formula; space group; system; functional; remark; formation energy [eV]
ScCoCuSn; F-43m; neutral Sc vacancy, 32-atom cell, from the pure elements; HSE06; doubtful: it includes the strain energy of another functional's geometry; 1.24
cubic ZnFe4W; No. 216; neutral iron antisite on the zinc site, 24-atom cell, from the pure elements; HSE06; doubtful: it includes the strain energy of another functional's geometry; -0.43
tetragonal Al5Ir; No. 140; neutral iridium interstitial, 48-atom cell, Al-rich; HSE06; doubtful: it includes the strain energy of another functional's geometry; 1.77
tetragonal Al6PAs5; No. 115; neutral arsenic antisite on the aluminum site (site 2 of 3), 48-atom cell, from the pure elements; PET-MAD-S 1.6 (machine-learned potential); -; 2.43
tetragonal CdRaSbF; No. 129; neutral cadmium antisite on the antimony site, 32-atom cell, from the pure elements; r2SCAN; doubtful; 1.82
monoclinic ordered InP0.75As0.25; No. 6; neutral vacant indium site (site 8 of 8), 32-atom cell, from the pure elements; BEEF-vdW; doubtful: it includes the strain energy of another functional's geometry; 3.11
tetragonal CoRh2Fe; No. 119; neutral vacant cobalt site, 32-atom cell, from the pure elements; PBEsol; -; 1.77
trigonal CoMgK2H6; No. 147; neutral lithium in an interstitial position, 30-atom cell, from the pure elements; PET-OMat-S (machine-learned potential); -; 0.90
Zn8SSe7; P3m1; neutral Zn vacancy (site 8 of 8), 48-atom cell, from the pure elements; MS0; doubtful: it includes the strain energy of another functional's geometry; 3.90
orthorhombic Al4AuPdBa2; No. 38; neutral vacant barium site (19-fold site), 32-atom cell, from the pure elements; PBEsol; -; 2.57
Nb2W2S3Se5; Pm; neutral Se vacancy (site 3 of 5), 24-atom cell, from the pure elements; rev-vdW-DF2; doubtful: it includes the strain energy of another functional's geometry; 3.12
tetragonal RuNb5; No. 123; neutral vacant niobium site (site 3 of 3), 24-atom cell, Nb-rich; PET-MAD-S 1.6 (machine-learned potential); -; 2.58